With a mean-field microkinetic model on r²SCAN+rVV10//rev-vdW-DF2 (worse than guessing on published processes), we obtain for three-step thermal ALD of Al3Sc with ScBr3, Al(CH3)3 and H2 pulses, in that order, on Al3Sc(111) with mixed Al–Sc termination (doses: 10 Pa for 2 s then 100 Pa for 10 s then 100 Pa for 10 s, with 5 s purges) (remark: this model missed its lab check; saturation is unsure, as dense layers rebuild the surface; the cycles deposit an excess of the co-reactant's metal, with solid C favoured; the co-reactant alone keeps depositing its own metal) a net Al GPC at 400 °C of 46 atoms/nm² and a net Sc GPC at 400 °C of 0.039 atoms/nm².
With optB88-vdW//rev-vdW-DF2, we obtain for Ta(NH)I* dissociation to TaNI* + H* over ε-TaN(10-11) with N termination (remark: the same calculation in rev-vdW-DF2 missed its lab check) an activation barrier relative to the adsorbed reactant of 0.89 eV.
With rev-vdW-DF2, we obtain for the band of the C-H stretch of CH bonded to two C and Hf (5 modes per cell) at the reacting site after the step O-H* + HfCp(NMe2)3 → O-Hf(C5H5)(NMe2)2* + HNMe2 on SiO2(101) (α-cristobalite, 4.9 single silanols/nm²) (1.6 nm² per periodic cell) (remark: not checked against measurements; the product may have lower forms) an IR band intensity per simulation cell (electric field along the surface normal) of 4.7 km/mol.
With DLPNO-CCSD(T)/CBS//B3LYP-D4 plus ωB97M-V/SMD solvation, we obtain for Si-N bond breaking by acid hydrolysis (H3O⁺ in water, Si3N4 cluster model SiF3-N(SiH3)2) (explicit solvation by 3 further H2O, 1 mol dm⁻³ etchant, by an associative mechanism) (remark: this method missed its lab check; ωB97M-V's Si-N barriers are far below those from measured etch rates) a Gibbs free energy barrier at 25 °C (largest rise from the reactants or any preceding minimum) of 84.6 kJ mol⁻¹ and a log10 of the per-bond transition state theory rate in s⁻¹ at 25 °C in 1 M etchant of -2.0.
Calculations on gaseous SeCl(NMe2)⁺ (doublet, cation of: chloro(dimethylamido)selenium) with ωB97X-D3(BJ) yield a Se–Cl distance of 2.093 angstrom, a Se–N distance of 1.774 angstrom and an angle Cl-Se-N of 101 deg.
Calculations on the reaction HfCp(OMe)3 → C8H13HfO3* + H* (by C-H scission; HfCp(OMe)3 = (cyclopentadienyl)trimethoxohafnium) at a full inhibitor layer of acetylacetone (enol) (bound by Hacac → C5H7O2* + ½ H2; 2.7 per nm²), less one molecule per cell, on clean W(110) surface (A = 1.48 nm², P = 10 Pa) with transition-state theory on r²SCAN+rVV10 (remark: not checked against measurements; from a constrained structure, not a true saddle; with estimated vibrations) yield an Arrhenius activation energy for reaction from the adsorbed state (250 °C) of 0.87 eV, a log10 of the forward prefactor in s⁻¹ at 250 °C, with the adsorbed state as the initial state of 13.1, a common logarithm of the forward reaction rate coefficient (per second, from the adsorbed state) at 250 °C of 4.7 and a lg of the reactive collision probability at the surface at 250 °C of 0.0.
Calculations on Ru(acac)3 precursor on bare Mo(110) (coverage 0.65 per nm², reacted: split into RuC10H14O4 (on Mo) and C5H7O2 (on Mo), 2 Ru-O bonds opened) with rev-vdW-DF2 (remark: the same calculation in r2SCAN+rVV10 missed its lab check; other products may be lower) yield a reactive adsorption energy E_ads vs. gas-phase adsorbate (more negative = stronger binding) of -6.82 eV.
Calculations on one Cu atom on free-standing monolayer 1T-PtSe2 with two Se vacancies, one in each face and as close as they can be with RPBE on r²SCAN+rVV10 geometries (remark: the same calculation in r2SCAN+rVV10 missed its lab check) yield an adsorption energy at the most stable site, relative to the isolated atom (positive = bound) of 2.79 eV and an energy at the most stable site relative to an adatom on the pristine sheet of -1.59 eV.
Calculations on an O atom (bonded to 3 In; 3.12 Å from the defect) at an O vacancy holding two H (charge +2; as one H on metal and a hydroxyl; the missing O was bonded to 4 In; nearest metals In at 2.0 Å, In at 2.3 Å, In at 2.4 Å, In at 2.7 Å and In at 3.6 Å) in amorphous In-Ga-Zn oxide (In:Ga:Zn = 2:1:1) with r2SCAN (remark: not checked against measurements; a learned potential made the glass; without the cell's charged background, about 0.2 eV higher per unit of positive charge; with the core hole its sign may differ) yield an O 1s binding energy shift in the initial-state approximation, relative to the O mean in the pristine film of -0.23 eV and an initial-state chemical shift of the O 1s XPS binding energy from the same atom's defect-free value of 0.13 eV.
With r2SCAN, we obtain for an O atom (bonded to 1 In, 1 Ga and 2 Zn; 2.85 Å from the defect) at an O vacancy holding one H (charge -1; as H on metal; the missing O was bonded to 1 Ga and 2 Zn; nearest metals Ga at 1.8 Å, Zn at 2.0 Å, Zn at 2.6 Å, Zn at 3.2 Å and Zn at 3.7 Å) in In-Ga-Zn oxide (amorphous, 1:1:2 metal atomic ratio) (remark: not checked against measurements; a learned potential made the glass; it may ionize in a larger cell; metals trap two of the electrons, and in HSE06 such forms are almost never as stable as charge +1; includes a lasting rearrangement of the glass; without the cell's charged background, about 0.2 eV higher per unit of positive charge; with the core hole its sign may differ) an O 1s binding energy shift in the initial-state approximation, relative to the O mean in the pristine film of 0.21 eV and an initial-state chemical shift of the O 1s XPS binding energy from the same atom's defect-free value of 0.01 eV.
Calculations on the gas-phase silylation ZnCl2 + SiH4 → Zn(SiH3)Cl + HCl with transition-state theory with Eckart tunneling on r²SCAN-D4//ωB97X-D3(BJ) (remark: not checked against measurements) yield a log10 rate constant (cm3 molecule-1 s-1, 100 °C, high-P limit) of -29.2, a log10 rate constant (cm3 molecule-1 s-1, 200 °C, high-P limit) of -25.5, a log10 rate constant (cm3 molecule-1 s-1, 300 °C, high-P limit) of -23.0 and a log10 rate constant (cm3 molecule-1 s-1, 400 °C, high-P limit) of -21.2.
Calculations on a Zn atom (bonded to 4 O; 3.51 Å from the defect) at an O vacancy holding two H (charge 0; as two H on metals; the missing O was bonded to 2 In and 1 Ga; nearest metals Ga at 1.8 Å, In at 2.3 Å, Zn at 2.8 Å, In at 2.9 Å and Zn at 3.5 Å) in melt-quenched amorphous InGaZnO4 (quench rate 270 K/ps) with r2SCAN (remark: such values missed their lab check; a learned potential made the glass; includes a lasting rearrangement of the glass) yield a C_Q(⁶⁷Zn) of 38.2 MHz and an electric field gradient asymmetry parameter of 0.51.
With r2SCAN, we obtain for polar orthorhombic (Pca21) Hf0.5Zr0.5O2 with uncompensated vacancies on 4.69% of the O sites (stress-free, one quasi-random Hf16Zr16O61 cell) (remark: not checked against measurements) an isotropic aggregate bulk modulus, (KV + KR)/2 of 203 GPa and a shear modulus G (VRH) of 108 GPa.
Calculations on *CO2 → *CO + *O on Ru(0001) predosed with oxygen to 5.9 atoms nm⁻² (slab cell with a surface area of 1.02 nm²) with harmonic transition-state theory on r²SCAN+rVV10//rev-vdW-DF2 (remark: the same calculation in rev-vdW-DF2 missed its lab check on clean surfaces' barriers; the barrier may be too high, as the path starts above the reactants' lowest state) yield a log10(k1/s⁻¹), forward step, T = 200 °C of 2.7, a log10(k1/s⁻¹), forward step, T = 300 °C of 4.2, a log10(k1/s⁻¹), forward step, T = 400 °C of 5.3, a common logarithm of the rate constant of the back reaction in s⁻¹ per site, at 300 °C and unit coverages of -2.2 and a common logarithm of the reaction probability per surface collision from the gas phase at 300 °C, layer blocking not included of -6.4.
With RPBE at r²SCAN's lattice, we obtain for a Si-on-Hf antisite defect neighboring interstitial H (Si(Hf)–H(i)) in zircon-type HfO4Si (charge +1, C1 symmetry, local vibrational mode: the 2nd highest of 3, a bend or wag of H across its bond to O) a harmonic wavenumber of 1232 cm⁻¹.
With DD-r²SCAN + one-dimensional multiphonon theory with HSE06 coupling, we obtain for an Ag substitutional on Ti (AgTi) in rutile O2Ti (net spin moment: 1 μB for charge -2, 0 μB for charge -3) (remark: depends on the cell's size; such values missed their lab check badly, and real capture can be far faster) a σn(T = 300 K) for direct multiphonon capture of an electron at a defect of charge -2 of 1.6e-17 cm².